DFT results

At the hybrid DFT (HSE06) level, Cl2PdSe2 in C2/m, no. 12 shows a calculated band gap E_g of 0.57 eV. At the DFT (r2SCAN) level, LaZr2Fe9 in R-3m shows a lanthanum site moment of -0.32 μB and a zirconium site moment of -0.80 μB. According to DFT (r2SCAN), Ge2Sc7Te2 in Imm2, no. 44 has an orbital-resolved DOS at E_F for Sc 3d (eV⁻¹ per Sc atom) of 0.72, an orbital-resolved DOS at E_F for Ge 4s (eV⁻¹ per Ge atom) of 0.008, an orbital-resolved DOS at E_F for Ge 4p (eV⁻¹ per Ge atom) of 0.098, an orbital-resolved DOS at E_F for Te 5s (eV⁻¹ per Te atom) of 0.006 and an orbital-resolved DOS at E_F for Te 5p (eV⁻¹ per Te atom) of 0.057. At the r2SCAN+U level, Mo2O13P3 in P-1, no. 2 shows a conduction-band density-of-states effective mass of 20 m_0, an effective density of states for electrons at T = 300 K of 2.2e+21 cm^-3, a separation between the lowest conduction band and the next one of the same spin of 0.24 eV, a ΔE from CBM to opposite-spin CBM of 0.02 eV, a valence-band density-of-states effective mass of 12 m_0 and a VB effective density of states at 300 K of 1.1e+21 cm^-3. According to hybrid DFT (HSE06), C24H36N10Ni in P-1, no. 2 has a calculated band gap E_g of 3.70 eV. According to r2SCAN+rVV10, GeI4RbTl in I4mm, no. 107 has a m_e* in the ab plane of 0.12 m_0 and an electron effective mass along c of 9.8 m_0. At the DFT (r2SCAN) level, Mo4AlGeC2 in P-6m2 shows a resistivity × MFP, worst axis of 45.3 ×10⁻¹⁶ Ω m². According to DFT (r2SCAN), Au3CaPd2 in P6/mmm, no. 191 has a closest Au–Au contact distance of 2.73 angstrom, a minimum Pd–Au interatomic distance of 2.77 angstrom and a minimum Ca–Pd interatomic distance of 3.15 angstrom. According to DFT (r2SCAN), Mo4V5 in I4/mmm, no. 139 has a resistivity × MFP, worst axis of 7.10 ×10⁻¹⁶ Ω m². At the DFT (r2SCAN) level, FeIrRh in I4mm, no. 107 shows a total DOS at the Fermi energy calculated with SOC of 0.94 per eV per atom and an atomisation energy per atom including spin-orbit effects of 5.50 eV/atom. According to DFT (r2SCAN), Ba2B2O5 in P21/c has a bulk-to-shear modulus ratio of 3.07, a v_l of 4.64 km s⁻¹, a shear wave velocity of 2.21 km s⁻¹, an average speed of sound of 2.49 km s⁻¹, a θ_D of 295 K and a minimum lattice thermal conductivity of 0.80 W/m-K. According to r2SCAN+U shifted to the HSE06 gap, LiAgNiF4 in Imma has a threshold energy for direct absorption of 1 per micrometer of 4.82 eV, a calculated absorption onset relative to the band gap of 0.74 eV, a threshold energy for direct absorption of 10 per micrometer of 5.83 eV, a linear absorption coefficient (direct transitions, 589 nm) of 0.00 per μm and an ideal solar cell efficiency η (thickness L = 0.5 μm, direct absorption) of 0.0 %. At the r2SCAN+rVV10 level, C6H10N2S2 in C2/c, no. 15 shows a conduction-band density-of-states effective mass of 5.4 m_0, an effective density of states for electrons at T = 300 K of 3.1e+20 cm^-3, an energy distance from the lowest conduction band to the next of 0.00 eV, an effective mass of a hole (m*_h) of 6.8 m_0, a valence-band density-of-states effective mass of 11 m_0 and a VB effective density of states at 300 K of 8.6e+20 cm^-3. At the r2SCAN+U shifted to the HSE06 gap level, CuCrF5 in C2/c shows a refractive index n (λ → ∞) of 1.56, an optical dielectric constant of 2.43, a real part of the complex refractive index at 589 nm of 1.58, a long-wavelength Δn of 0.062, a double refraction for 589 nm light of 0.069 and a V-number of 42. According to DFT (r2SCAN), HfO12S3Zn in R3c, no. 161 has a m_e* in the ab plane of 4.0 m_0 and an electron effective mass along c of 3.6 m_0. According to r2SCAN+rVV10, C12H7BrN2O2S in P-1, no. 2 has an energy separation between the two highest valence bands of 0.15 eV.